Simulation summary

compound	space group	system	method	result
Ta2Nb2W7Mo	P3m1, #156	neutral Nb-site vacancy (14-fold site), 36-atom supercell, elemental reference states	PBEsol	ΔEf 4.4 eV
Ba6PtS5	C2/m, #12	Cl substitutional on S (site 3 of 3), 1 out of 15	PBEsol	ΔE_sub 0.1 eV
CuZnBi	F-43m, #216	(110) surface, slab thickness = 8.7 Å	HSE06	average DOS within approximately ±0.2 eV of the Fermi level 0.102 states/eV per atom
Nb2IrAl3	P63/mmc	(10-10) surface, 4.5 Å film	r²SCAN+SOC	E_vac − EF 3.8 eV